Q: What does r²SCAN+rVV10 give for tetragonal Ba2SnO4(001) on top of cubic InP(100)?
A: The ideal work of separation is 0.94 J m-2, the closest atomic contact across the interface is 2.17 Å and the interface dipole is -2.20 eV.

Q: What does r²SCAN+rVV10 with HSE06 band edges give for tetragonal ZnGa2Se4(001)/cubic SrN2O6(100)?
A: The VBO (ZnGa2Se4 relative to SrN2O6) is 3.48 eV and the CBO (ZnGa2Se4 relative to SrN2O6) is 0.13 eV.

Q: What does r²SCAN with hybrid band edges give for a film of a-Ga0.7Si0.3O1.65 on GaN (remark: a learned potential made the glass)?
A: The valence-edge offset (barrier for holes) is 1.378 eV.

Q: What does r²SCAN+rVV10 give for Cr(110) deposited on AlF3(10−10) (remark: this method failed a lab check: a work of adhesion's change between two substrates)?
A: The ideal work of separation is 1.04 J m-2, the work of adhesion (limited to the metal's work of cohesion) is 1.04 J m-2 and the angle of contact is 132 degrees.

Q: What does r²SCAN with HSE06 band edges give for a film of Mo on BP(001) (remark: this method failed a lab check: a barrier's change between two contacts on one III–V crystal; this method failed a lab check: a barrier's change between two nitrides or other such compounds on Si or Ge)?
A: The n-SBH is 1.57 eV and the p-SBH is 0.37 eV.

Task: estimate the r²SCAN+rVV10 result for δ-NbN(100) on top of trigonal CaCd2Sb2(0001).
Answer: closest atomic contact across the interface 2.40 Å and interface dipole -0.49 eV

Q: What does r²SCAN+rVV10 give for monolayer antimonene in contact with PdBi2?
A: The unrelaxed work of separation W_sep is 0.346 J m-2, the interlayer spacing at the contact is 3.309 Å, the contact work function is 3.823 eV and the ΔE_vac on adding the sheet is 0.184 eV.

Q: What does r²SCAN give for a film of a-Hf0.9Mg0.1O1.63N0.18 on 4H-SiC (remark: a learned potential made the glass)?
A: The insulator mass density ρ is 8.626 g/cc and the optical dielectric constant of the insulator is 4.229.